{"formula": "Ni adatom on Ni/Si-terminated fluorite NiSi2(110)", "case": "surface reconstruction not considered", "xc": "PBEsol + transition-state theory with r²SCAN vibrations", "remark": "the same calculation in r2SCAN missed its lab check on pure metals' adatoms; this ideal face wouldn't be stable in equilibrium", "log10 of the single-defect diffusivity in the [-110] direction in cm² s⁻¹ at 300 °C": -15.8}
{"formula": "rhodium silicide", "sg": "Pnma", "case": "Rh_Si–V_Si defect complex", "xc": "PBEsol + transition-state theory with r²SCAN vibrations", "remark": "the same calculation in r2SCAN missed its lab check on diffusion in compounds; a lower path may exist", "log10 D_d ∥ a (defect diffusivity in cm²/s, T = 300 °C)": -16.1}
{"formula": "Pd2Al3", "sg": "P-3m1", "case": "V_PdV_Al", "xc": "PBEsol + transition-state theory with r²SCAN vibrations", "remark": "the same calculation in r2SCAN missed its lab check on diffusion in compounds; a lower path may exist; an unusually large prefactor, for which the harmonic approximation is untested", "log10 of the defect diffusion coefficient along the c axis in cm²/s at 300 °C": -11.9}
{"formula": "the Al vacancy on Al/Zr-terminated L12 Al3Zr(100)", "case": "ideal cut, lowest-energy termination", "xc": "RPBE + transition-state theory with r²SCAN vibrations", "remark": "the same calculation in r2SCAN missed its lab check on pure metals' adatoms", "log10 of the defect diffusion coefficient in cm²/s at 300 °C": -22.3, "log10 surface mass diffusivity δD [cm³/s], stoichiometric crystal, 100 °C": -61.5, "log10 surface mass diffusivity δD [cm³/s], stoichiometric crystal, 300 °C": -43.2, "log10 surface mass diffusivity δD [cm³/s], stoichiometric crystal, 400 °C": -38.1}
{"formula": "ruthenium aluminide", "sg": "Pm-3m", "case": "Ru_Al–V_Al defect complex", "xc": "r²SCAN + transition-state theory with r²SCAN vibrations", "remark": "this method missed its lab check on diffusion in compounds; its lowest form is Ru vacancy plus 2 × Ru on Al's site; uses lower magnetic states in which it wasn't relaxed", "log10 of the defect diffusion coefficient in cm²/s at 300 °C": -26.5}
{"formula": "palladium monovacancy on the mixed palladium–silicon termination of Fe2P-type Pd2Si(10-10)", "case": "most stable termination, unreconstructed", "xc": "PBEsol + transition-state theory with r²SCAN vibrations", "remark": "the same calculation in r2SCAN missed its lab check on pure metals' adatoms; the vibrations may not be converged with the k-points; a lower path may exist; the crystal distorts easily, so it may depend on the cell; may be far off, as the crystal is nearly unstable", "log10 of the defect diffusivity perpendicular to [001] in cm²/s at 300 °C": -14.1, "log₁₀ δD (surface mass transport, cm³/s, 100 °C, across [001], stoichiometric)": -36.2, "log₁₀ δD (surface mass transport, cm³/s, 300 °C, across [001], stoichiometric)": -27.0, "log₁₀ δD (surface mass transport, cm³/s, 400 °C, across [001], stoichiometric)": -24.5}
{"formula": "Rh vacancy on Rh-terminated Pnma Rh2Si(100)", "case": "most stable termination, unreconstructed", "xc": "PBEsol + transition-state theory with r²SCAN vibrations", "remark": "the same calculation in r2SCAN missed its lab check on pure metals' adatoms; a lower form of the defect may exist", "log10 of the single-defect diffusivity in the [010] direction in cm² s⁻¹ at 300 °C": -7.6, "log10(δD_s / cm³ s⁻¹) at 100 °C along [010], stoichiometric crystal": -20.8, "log10(δD_s / cm³ s⁻¹) at 300 °C along [010], stoichiometric crystal": -17.4, "log10(δD_s / cm³ s⁻¹) at 400 °C along [010], stoichiometric crystal": -16.4}
{"formula": "Si adatom on the C49-type TiSi2(010) surface terminated by Si atoms", "case": "most stable termination, unreconstructed", "xc": "RPBE + transition-state theory with r²SCAN vibrations", "remark": "the same calculation in r2SCAN missed its lab check on pure metals' adatoms; this ideal face wouldn't be stable in equilibrium", "log10 of the defect diffusivity perpendicular to [100] in cm²/s at 300 °C": -10.2}
{"formula": "the Al vacancy on Al-terminated Os2Al3-type Ru2Al3(001)", "case": "ideal cut, lowest-energy termination", "xc": "RPBE + transition-state theory with r²SCAN vibrations", "remark": "the same calculation in r2SCAN missed its lab check on pure metals' adatoms; uses lower magnetic states in which it wasn't relaxed", "log10 of the defect diffusion coefficient in cm²/s at 300 °C": -13.7, "log10 surface mass diffusivity δD [cm³/s], stoichiometric crystal, 100 °C": -47.8, "log10 surface mass diffusivity δD [cm³/s], stoichiometric crystal, 300 °C": -34.3, "log10 surface mass diffusivity δD [cm³/s], stoichiometric crystal, 400 °C": -30.5}
{"formula": "yttrium monosilicide", "sg": "Cmcm", "case": "vacancy on the Si sublattice", "xc": "PBEsol + transition-state theory with r²SCAN vibrations", "remark": "the same calculation in r2SCAN missed its lab check on diffusion in compounds", "log10 of the defect diffusion coefficient along the c axis in cm²/s at 300 °C": -9.3}
{"formula": "calcium monosilicide", "sg": "Cmcm", "case": "V_CaV_Si", "xc": "PBEsol + transition-state theory with r²SCAN vibrations", "remark": "the same calculation in r2SCAN missed its lab check on diffusion in compounds; a lower path may exist", "log₁₀ of the defect's own diffusivity parallel to b (cm²/s, not multiplied by defect concentration) at 300 °C": -20.2}
{"formula": "NiSi", "sg": "Pnma", "case": "Si on Ni's site paired with one Ni vacancy", "xc": "PBEsol + transition-state theory with r²SCAN vibrations", "remark": "the same calculation in r2SCAN missed its lab check on diffusion in compounds; a lower path may exist", "log10 D_d ∥ a (defect diffusivity in cm²/s, T = 300 °C)": -20.8}
{"formula": "Al vacancy on Al/Ni-terminated D513 Ni2Al3(01-11)", "case": "most stable termination, unreconstructed", "xc": "r²SCAN + transition-state theory with r²SCAN vibrations", "remark": "this method missed its lab check on pure metals' adatoms; its lowest form is Ni vacancy plus Ni on Al's site; a lower form of the defect may exist; this ideal face wouldn't be stable in equilibrium", "log10 of the single-defect diffusivity in the [100] direction in cm² s⁻¹ at 300 °C": -7.4, "log10(δD_s / cm³ s⁻¹) at 100 °C along [100], stoichiometric crystal": -38.5, "log10(δD_s / cm³ s⁻¹) at 300 °C along [100], stoichiometric crystal": -28.1, "log10(δD_s / cm³ s⁻¹) at 400 °C along [100], stoichiometric crystal": -25.2}
{"formula": "iridium monosilicide", "sg": "Pnma", "case": "Ir_Si–V_Si defect complex", "xc": "PBEsol + transition-state theory with r²SCAN vibrations", "remark": "the same calculation in r2SCAN missed its lab check on diffusion in compounds; the perfect crystal would probably distort at 0 K; a lower path may exist; the crystal distorts easily, so it may depend on the cell", "log10 D_d ∥ a (defect diffusivity in cm²/s, T = 300 °C)": -16.5}
{"formula": "Sc adatom on the Al-terminated (100) surface of CsCl-type ScAl", "case": "most stable termination, unreconstructed", "xc": "RPBE + transition-state theory with r²SCAN vibrations", "remark": "the same calculation in r2SCAN missed its lab check on pure metals' adatoms; its lowest form is Sc on Al's site plus Al adatom; uses lower magnetic states in which it wasn't relaxed", "log10 of the defect diffusion coefficient in cm²/s at 300 °C": -9.2, "log10 surface mass diffusivity δD [cm³/s], stoichiometric crystal, 100 °C": -26.6, "log10 surface mass diffusivity δD [cm³/s], stoichiometric crystal, 300 °C": -20.7, "log10 surface mass diffusivity δD [cm³/s], stoichiometric crystal, 400 °C": -19.0}
{"formula": "Au vacancy on Al-terminated P21/m AuAl(001)", "case": "ideally cut from the bulk at the most stable terminating plane, unit-cell β of 92°", "xc": "PBEsol + transition-state theory with r²SCAN vibrations", "remark": "the same calculation in r2SCAN missed its lab check on pure metals' adatoms; its lowest form is Au vacancy plus Al on Au's site plus Au on Al's site; a lower path may exist; may depend on the cell's size; this ideal face wouldn't be stable in equilibrium", "log10 of the single-defect diffusivity in the [010] direction in cm² s⁻¹ at 300 °C": -12.7}
{"formula": "Al vacancy on Al/Cu-terminated θ-CuAl2(101)", "case": "as-cleaved surface cell kept, top atoms shifted to the lowest minimum found", "xc": "RPBE + transition-state theory with r²SCAN vibrations", "remark": "the same calculation in r2SCAN missed its lab check on pure metals' adatoms; its lowest form is Al vacancy plus Al on Cu's site plus Cu on Al's site; this form of the face wouldn't be stable in equilibrium; the path runs obliquely to this direction", "log10 of the defect diffusivity perpendicular to [-1-11] in cm²/s at 300 °C": -6.4}
{"formula": "ditantalum silicide", "sg": "I4/mcm", "case": "Ta_Si–V_Si defect complex", "xc": "PBEsol + transition-state theory with r²SCAN vibrations", "remark": "the same calculation in r2SCAN missed its lab check on diffusion in compounds", "log10 of the defect diffusion coefficient along the c axis in cm²/s at 300 °C": -21.3}